First-principles data

Q: What does DFT-r2SCAN give for Be₂Pd₃Sr in P6/mmm, no. 191?
A: The real part of the dielectric function at 633 nm is -6.6 and the dielectric loss factor ε″ at 633 nm wavelength is 19.

Task: estimate the DFT-r2SCAN result for Na2Y2SnS6 in C2/m.
Answer: E above hull 46 meV/atom, cohesive energy (E_coh) 4.50 eV atom⁻¹, ρ 3.34 g/cm3 and formation energy with SOC -1.648 eV atom⁻¹

Task: estimate the DFT-r2SCAN result for KZnPO₄ (potassium zinc phosphate) in Pna2₁, no. 33.
Answer: ρ 3.26 g/cm3

Q: What does DFT-r2SCAN give for ordered ZnGe₀.₅Si₀.₅P₂ in I4̄, no. 82?
A: The electron effective mass mn* (density of states) is 0.60 m_e, the effective density of states for electrons at T = 300 K is 1.2e+19 cm^-3, the energy of the next conduction band above the lowest one is 0.32 eV, the hole mass is 0.45 m_e, the hole DOS mass mdh is 0.70 m_e and the VB effective density of states at 300 K is 1.5e+19 cm^-3.

Q: What does DFT-r2SCAN give for Ir₉ZrSc₂ in P4/mmm, no. 123?
A: The volume-normalised absorption cross-section of a small spherical particle in water over 400–700 nm is 13 μm²/μm³ and the volume-normalised absorption cross-section of a small spherical particle in water over 700–1350 nm is 3.5 μm²/μm³.

Q: What does r²SCAN+rVV10 give for CH₆MnN₁₀ in P2₁/c, no. 14?
A: The nearest-neighbour N–H distance is 1.03 angstrom, the nearest-neighbour C–H distance is 1.09 angstrom, the N–N nearest-neighbor distance is 1.17 angstrom and the nearest-neighbour Mn–N distance is 2.15 angstrom.

Task: estimate the DFT-HSE06 result for Rb₆SiF₁₂ in R3̄, no. 148.
Answer: calculated bandgap Eg for a single spin orientation 8.64 eV

Q: What does DFT-r2SCAN give for InRhCa in P6̄2m, no. 189?
A: The ⟨q_Bader⟩(Ca) is 1.34 e, the ⟨q_Bader⟩(Rh) is -1.37 e and the ⟨q_Bader⟩(In) is 0.03 e.

Q: What does DFT-r2SCAN give for Cd₂V₂O₇ (cadmium pyrovanadate) in P1̄, no. 2?
A: The elastic stiffness constant C44 is 28.4 GPa, the elastic stiffness constant C55 is 46.8 GPa, the elastic stiffness constant C66 is 41.2 GPa, the elastic stiffness constant C14 is 4.5 GPa, the elastic stiffness constant C15 is -11.6 GPa and the elastic stiffness constant C16 is -19.8 GPa.

Q: What does r²SCAN+rVV10 give for Bi₄Rh₂Sr₃ in C2/m, no. 12?
A: The R at λ = 450 nm is 40 %, the R at λ = 550 nm is 46 %, the R at λ = 633 nm is 49 % and the R at λ = 650 nm is 49 %.

Q: What does r²SCAN+rVV10 give for MgBi2 in Cmcm?
A: The N(EF) is 0.46 per eV per atom.

Task: estimate the DFT-r2SCAN result for C15 Mg₂Pr.
Answer: L* value 78, CIELAB a* (+ red, − green) 0.00, CIELAB b* -2 and chroma C* 2